Calculated properties

ZrO₂ (polar orthorhombic, No. 29) doped with Sc and Mo on 6.25% and 3.12% of the cation sites respectively, 0 GPa, one Zr₂₉Sc₂MoO₆₄ quasirandom supercell, spatially uniform +P to −P switching, cross-plane oxygen motion through Pbcm
functional: PBEsol
remark: not checked against measurements
switching barrier: 131.9 meV per formula unit
energy of the reversed state relative to the start, with the dopants left in place: 2.0 meV per formula unit
spontaneous polarization (half the charge switched along c): 67.4 μC/cm²

HfC [Fm-3m], Au migration by the vacancy mechanism, on C's site, paired with a vacancy of C
functional: PBEsol on r²SCAN geometries
remark: not checked against measurements
solute-vacancy binding energy (positive if they attract): 0.16 eV

Os [P63/mmc], Hf migration by the vacancy mechanism, on Os's site, paired with a vacancy of Os
functional: optB86b-vdW on r²SCAN geometries
remark: not checked against measurements
migration barrier (within the (001) plane): 3.03 eV
upper bound on the migration barrier (in all three dimensions): 3.14 eV
top of the highest hop in which the guest moves (above the lowest guest-vacancy pair): 1.60 eV
solute-vacancy binding energy (positive if they attract): 0.36 eV

the gas-phase protolysis Hf(N(CH3)2)4 + (CH3)3CNH2 → Hf((CH3)3CNH)(N(CH3)2)3 + HN(CH3)2
functional: ωB97M-V//ωB97X-D3(BJ)
remark: this method missed its lab check on transition metals' reaction enthalpies
reaction enthalpy at 298 K: -4.3 kJ/mol
Gibbs energy of reaction at 100 °C and 1 bar: -1.5 kJ/mol
Gibbs energy of reaction at 200 °C and 1 bar: -0.7 kJ/mol
Gibbs energy of reaction at 300 °C and 1 bar: 0.2 kJ/mol
Gibbs energy of reaction at 400 °C and 1 bar: 1.0 kJ/mol

α-Al₂O₃, Cu interstitial (Cuᵢ), spin-polarized, total moment 0 μB at charge state +1 and 1 μB at charge state 0
functional: HISS
remark: one charge is never the lowest (negative U); this method missed its lab check
transition level above valence band (+1/0): 8.53 eV
transition level below conduction band (+1/0): 0.92 eV

PbSe [Fm-3m], cleavage on the (110) plane, cut between atomic planes 2.18 Å apart, with Pb and Se outermost on both sides
functional: r2SCAN
remark: on a k-mesh that may miss the band edges
calculated band gap (at a rigid opening of 1.05 Å): 0.63 eV
calculated band gap (at a rigid opening of 1.4 Å): 0.64 eV
calculated band gap (at a rigid opening of 1.9 Å): 0.68 eV
calculated band gap (at a rigid opening of 2.6 Å): 0.73 eV
calculated band gap (at a rigid opening of 3.6 Å): 0.78 eV

In-Ga-O in the amorphous phase (In:Ga at. ratio 2:1), O atom (neighbours Ga at 1.86 Å (which has 4 O), In at 2.11 Å (5 O), In at 2.11 Å (6 O); 2.78 Å from the defect) at an O vacancy (charge +2; the missing O was bonded to 3 In and 1 Ga; nearest metals In at 2.4 Å, Ga at 2.5 Å, In at 2.5 Å, In at 2.6 Å and Ga at 3.3 Å), 1 eV broadening, energies calibrated against the measured ZnO peak
functional: LAK with a full core hole on r²SCAN geometries
remark: such values missed their lab check; a learned potential made the glass; includes a lasting rearrangement of the glass
onset of the O K-edge absorption (where the cross-section reaches 0.25 Mb): 531.65 eV
centroid of the O K-edge absorption (over 528 to 548 eV): 538.44 eV
peak energy of the O K-edge absorption (1st of 4 peaks): 533.8 eV
peak energy of the O K-edge absorption (2nd of 4 peaks): 536.1 eV
peak energy of the O K-edge absorption (3rd of 4 peaks): 538.4 eV
peak energy of the O K-edge absorption (4th of 4 peaks): 542.1 eV

Zn(C₂H₅)₂(a) → Zn(C₂H₅)(a) + C₂H₅(a) on the tungsten (110) surface
functional: harmonic transition-state theory on optB88-vdW//rev-vdW-DF2
remark: the same calculation in rev-vdW-DF2 missed its lab check on barriers; it probably has a faster way to split
log10 of the forward rate constant in s⁻¹ (200 °C): 12.6
log10 of the forward rate constant in s⁻¹ (300 °C): 12.6
log10 of the forward rate constant in s⁻¹ (400 °C): 12.6
log10 of the backward rate constant in s⁻¹ (300 °C, per site at unit coverages): 6.0
log10 of the reaction probability per collision from the gas (300 °C): 0.0

amorphous In-Zn oxide (In:Zn = 1:1), In atom (neighbours O at 2.15, 2.19, 2.20, 2.24 and 2.28 Å; H at 1.91 Å; nearest metal Zn at 3.14 Å; 1.91 Å from the defect) at an O vacancy holding two H (charge +2; as one H on metal and a hydroxyl; the missing O was bonded to 3 In; nearest metals In at 1.9 Å, In at 2.3 Å, In at 2.7 Å, Zn at 3.3 Å and Zn at 3.4 Å)
functional: HSE06 on r²SCAN geometries
remark: such values missed their lab check, which had only other elements; a learned potential made the glass; includes a lasting rearrangement of the glass; the sign means little, as η is near 1
quadrupole coupling C_Q of ¹¹⁵In: 135 MHz
field-gradient asymmetry η: 0.99

InGaZnO₄ glass, reaction In-O + HF → In-F + H-O of one molecule with one In-O bond, typical In–O bond of 2.15 Å, with 5 O around the attacked In and 1 Ga, 1 Zn and 2 In on the leaving O, at angles of 105°, 106° and 120° to the bond
functional: r²SCAN+rVV10
remark: a learned potential made the glass; other bonds change too; the molecule falls apart with no barrier; the attacked bond doesn't fully break
zero-point correction to the reaction energy (from the free gas and the empty glass): 0.12 eV

gaseous GeMe2(tBu), name: (tert-butyl)dimethylgermanium
functional: binary-encounter-Bethe (BEB) theory on G0W0 levels//ωB97X-D3(BJ)
remark: not checked against measurements
electron energy at the peak of the ionization cross section: 68 eV

the reaction Mo(N(CH3)2)4(NH)* + H* → Mo(N(CH3)2)3(NH)* + HN(CH3)2* on Mo/N-terminated β-Mo2N(001)
functional: r²SCAN+rVV10//rev-vdW-DF2
remark: this method puts whole depositions too far uphill
reaction energy (each species adsorbed separately): -0.86 eV

In₂O₃(111) (bixbyite, Ia-3, fluorinated surface, 3.4 F/nm²), reaction In* + 3 F* + 3 Hdmae(g) → In vacancy + In(dmae)3(g) + 3 HF(g) (dmae = 2-dimethylaminoethoxide) at a top In atom (originally bonded to 3 O and 3 F), 1.78 nm^2 surface supercell
functional: RPBE//r²SCAN+rVV10
remark: r2SCAN+rVV10 missed its lab check on which materials etch
overall reaction energy per atom removed: 4.48 eV

4H-SiC, C-F pair (Cᵢ–Fᵢ), most stable configuration of each charge state
functional: r2SCAN
remark: not checked against measurements
lowest principal value of the elastic dipole (positive if it expands the crystal) (charge -2, Fermi level at the valence band top): 20.9 eV
middle principal value of the elastic dipole (positive if it expands the crystal) (charge -2, Fermi level at the valence band top): 24.1 eV
highest principal value of the elastic dipole (positive if it expands the crystal) (charge -2, Fermi level at the valence band top): 32.9 eV

O out-diffusion at the Ru(101̄0) surface, surface coverage of 4.3 O atoms per nm², 3 per supercell, most weakly adsorbed atom going from its most favorable site no deeper than 2.15 Å to its most favorable surface site, the rest left on the surface
functional: rev-vdW-DF2 + harmonic transition-state theory
remark: not checked against measurements; rough, as the saddle is mainly a motion of other atoms; the saddle leads to a state with another adatom moved; almost no barrier, so only a formal rate
log10 of the rate constant in s⁻¹ (200 °C): 12.9
log10 of the rate constant in s⁻¹ (300 °C): 12.9
log10 of the rate constant in s⁻¹ (400 °C): 12.9

amorphous In-Zn oxide (In:Zn = 2:1), O atom (bonded to 3 In and 1 Zn; 3.34 Å from the defect) at interstitial H (charge -1; as a hydroxyl; nearest metals In at 2.6 Å, In at 2.8 Å, In at 2.8 Å, In at 2.8 Å and In at 3.2 Å)
functional: LAK on r²SCAN geometries
remark: such values missed their lab check; a learned potential made the glass; it may ionize in a larger cell; metals trap two of the electrons, and in HSE06 such forms are almost never as stable as charge +1; includes a lasting rearrangement of the glass
quadrupole coupling C_Q of ¹⁷O: -1.87 MHz

α-quartz SiO2 [P3221], Zr on Si's site next to a vacancy of O, net spin 1 μB at charge +1 and 0 μB at charge 0
functional: HSE06
remark: one charge is never the lowest (negative U)
mass-weighted displacement ΔQ between the charge states (+1/0): 2.41 amu^½ Å
largest displacement of an atom between the charge states (+1/0): 0.30 Å

gaseous AcOnBu, name: butyl acetate
functional: CCSD(T)//ωB97X-D3(BJ)
vertical ionization energy: 10.38 eV

OH on the bare Si(111) (2×2) adatom–rest-atom surface, adsorbed as the whole molecule, 0.65 per square nanometre
functional: RPBE-D3//r²SCAN+rVV10
remark: the same calculation in r2SCAN+rVV10 missed its lab check; the gap nearly closes, so it's sensitive to the cell and method
adsorption energy (negative if bound): -4.13 eV

dissociation of adsorbed MoF₆ into MoF₅* and F* on Si-terminated Mo₃Si(110) bearing 3.0 N(CH₃)₂ per nm², cell cross-section 1.35 nm^2
functional: harmonic transition-state theory on optB88-vdW//rev-vdW-DF2
remark: the same calculation in rev-vdW-DF2 missed its lab check on clean surfaces' barriers; the layer rearranges into a higher form than its reference, and a lower one may exist; may be too fast, as any rise to the separated fragments isn't counted
log10 of the forward rate constant in s⁻¹ (200 °C): 5.5
log10 of the forward rate constant in s⁻¹ (300 °C): 6.7
log10 of the forward rate constant in s⁻¹ (400 °C): 7.5

RhSi [Pnma], ruthenium impurity atoms dissolved, chemical potentials bounded by the elemental phases or spontaneous vacancy formation, competing compounds not considered
functional: PBEsol on r²SCAN geometries
remark: the same calculation in r2SCAN missed its lab check
equilibrium activation energy of diffusion by Rh vacancies, from its most stable site (Rh-rich): 5.72 eV
equilibrium activation energy of diffusion by Rh vacancies, from its most stable site (Si-rich): 3.95 eV

monoclinic ZrO₂ [P2₁/c], Se at the O position (Se_O), charge +3, spin 1/2, on the O site with 3 Zr at a mean 2.09 Å, about C1 symmetry, nucleus: Zr with 6 O at 2.03 to 2.33 Å and 1 Se at 2.98 Å, 2.98 Å from the atom with the most spin
functional: HSE06
remark: this charge is never the stable one
quadrupole coupling eQVzz/h of ⁹¹Zr: -55.6 MHz
field-gradient asymmetry η: 0.79
net spin on the atom (in its Voronoi cell): 0.045 electrons
net s spin on the atom (in its PAW sphere): 0.003 electrons
net p spin on the atom (in its PAW sphere): 0.003 electrons
net d spin on the atom (in its PAW sphere): 0.013 electrons

amorphous indium gallium zinc oxide with an atomic ratio of In:Ga:Zn = 3:1:1, In atom (bonded to 4 O; to 5 O without the defect; 2.02 Å from the defect) at an O vacancy (charge +2; the missing O was bonded to 2 In and 1 Ga; nearest metals Ga at 1.8 Å, In at 2.0 Å, In at 2.5 Å, In at 3.4 Å and Zn at 3.5 Å)
functional: LAK on r²SCAN geometries
remark: such values missed their lab check, which had only other elements; a learned potential made the glass; includes a lasting rearrangement of the glass
quadrupole coupling C_Q of ¹¹⁵In: -411 MHz

AlN, aluminum–nitrogen divacancy (Vac_Al–Vac_N), net spin moment: 1 μB for charge +3, 0 μB for charge +2, metastable defect configuration for charge +2
functional: HISS
remark: the spin is unsure; may be a broken-symmetry spin state
mass-weighted displacement ΔQ between the charge states (+3/+2): 1.36 amu^½ Å
largest displacement of an atom between the charge states (+3/+2): 0.16 Å

wurtzite GaN [P63mc], Os on Ga's site, charge 0, spin 1/2, about Cs symmetry, nucleus: N with 3 Ga at 1.93 to 1.96 Å and 1 Os at 1.98 Å, 1.98 Å from the atom with the most spin
functional: PBEsol on HSE06 geometries
isotropic ¹⁴N hyperfine coupling a: 1.30 MHz
axial ¹⁴N hyperfine coupling b (A∥ = a + 2b): 3.08 MHz
quadrupole coupling eQVzz/h of ¹⁴N: -0.59 MHz
net spin on the atom (in its Voronoi cell): 0.061 electrons

cubic Y₂O₃ [Ia3̄], Ca at the Y position (Ca_Y), Y site, CN = 6 (O), d_avg = 2.28 Å, M = 2 μB (q = +1), 1 μB (q = 0)
functional: HISS + one-dimensional multiphonon theory with HSE06 coupling
remark: the same atoms are lower as another defect; the host also self-traps holes; from an extrapolated curve; such values missed their lab check badly, and real capture can be far faster
direct multiphonon capture cross-section at 300 K (hole capture at charge 0): 2.2e-15 cm²

N₂H₄ on clean monoclinic HfO₂(001), adsorbed as the whole molecule, 0.95 per square nanometre
functional: HSE06-D3//r²SCAN+rVV10
remark: the surface is metastable, as it has a lower form
adsorption energy (negative if bound): -2.01 eV

BaTiO₃ in the perovskite structure with 1 Y and 1 Al substituting for Ba and Ti, respectively, per 8 f.u., one quasirandom supercell, relaxed to zero stress, Cm, pseudocubic axes chosen so that a ≤ b ≤ c
functional: LDA
remark: not checked against measurements; the cell is polar, so this may be a frozen ferroelectric's response; includes local shifts around the defects
ionic polarization from formal charges: 18.3 μC/cm²

reaction Hf(NH3)Cp2Cl* → Hf(NH3)Cp2* + Cl* on Hf/N-terminated HfN(100)
functional: rev-vdW-DF2
remark: this method missed its lab check
activation barrier from the adsorbed reactant: 0.44 eV

MgZn₇Se₈ [F4̄3m], Re at the Zn position (Re_Zn), ordered compound, not a random alloy, Wyckoff site 4b, 4 × Se at d_avg = 2.47 Å
functional: HSE06
remark: a charge may not be stable
highest stable charge: 3 e

OsAl [Pm-3m], Br trapped at a vacancy of Al, Br next to 8 Os and 6 Al
functional: RPBE on rescaled r²SCAN geometries
remark: not checked against measurements; the small cell strains the interstitial, raising its energy; the lone vacancy reconstructs, with one Os atom moved from its own site to a site of Al
binding energy of interstitial Br to the vacancy (positive if they attract, without zero-point energy): 5.63 eV
binding energy of interstitial Br to the vacancy (positive if they attract, with zero-point energy from r2SCAN): 5.66 eV

a shorted capacitor of polar (Pca21) ZrO2 (111) between Ru(0001) electrodes, 6 cation planes thick, hcp Ru strained to fit the film, abrupt single-domain model, polarization counted from cubic fluorite, with 1/2 F added for each outermost cation at its top interface, polarized toward the top interface
functional: r²SCAN+rVV10
remark: not checked against measurements; the film became distorted at an interface; includes any change in the interface's reconstruction
energy change from the stoichiometric interface (relative to F2 at 0 K, uncorrected): -3.91 eV per F added